Calculated properties

DFT (r2SCAN) run on monoclinic Ni3PdSi4 (space group P2_1/m) finished: average QTAIM charge of Ni = -0.45 e, average QTAIM charge of Pd = -0.78 e, average QTAIM charge of Si = 0.53 e
DFT (r2SCAN) run on BaFe2In9 (space group P6/mmm) finished: average QTAIM charge of Ba = 1.27 e, average QTAIM charge of Fe = -0.22 e, average QTAIM charge of In = -0.09 e
r²SCAN+U run on monoclinic U2(PO4)3 (space group Cc) finished: average QTAIM charge of U = 2.95 e, average QTAIM charge of P = 3.90 e, average QTAIM charge of O = -1.47 e
DFT (r2SCAN) run on orthorhombic Ag14AuIn (space group Amm2) finished: average QTAIM charge of Ag = 0.00 e, average QTAIM charge of Au = -0.48 e, average QTAIM charge of In = 0.55 e